Within DFT (PBEsol), PuCo3 intermetallic (R-3m) (remark: doubtful) is found to have an atomic volume of 13.3 A^3/atom. Within PET-OMat-S (machine-learned potential), Ti2HfMoC4 (titanium hafnium molybdenum carbide) (C2/m) (remark: without LO-TO splitting) is found to have an ω_max(Γ) of 709 cm-1. Within DFT (PBEsol), RuNiAl intermetallic (P3m1) is found to have a magnetic moment per atom of 0.02 μ_B/atom. ErNiSb (erbium nickel antimonide) (F-43m) (lattice parameters set to ErNiBi values) was studied in HSE06 hybrid DFT, where its magnetic moment per atom equals 1.00 μ_B/atom. Within DD-RSH-CAM, C4H12Br6O4Ta2 (P-1) is found to have a theoretical E_gap of 5.07 eV. GaNi6Si (P4/mmm) was studied in DFT (PBEsol), where its density ρ equals 8.751 g/cc, its mean nearest-neighbor separation equals 2.442 Å, its lattice constant a equals 3.496 Å, its cell parameter along the c axis equals 6.986 Å and its ⟨d⟩ from the Ga site to its 12 NNs equals 2.498 Å. KrF3 (P21/c) (at 0.5 GPa) was studied in r²SCAN+D3(BJ), where its softest optical mode frequency at q = 0 (negative if unstable) equals 36.42 cm-1. Within HSE06+D3, C7H4BrNS (P2_1) (at p = 3 GPa) is found to have a theoretical E_gap of 3.10 eV.